Simulation summary

Task: estimate the r²SCAN+rVV10 result for Mg3ZnSe4 (P-43m).
Answer: mean Bader charge (Mg) 1.65 e, mean Bader charge (Zn) 0.85 e and mean Bader charge (Se) -1.45 e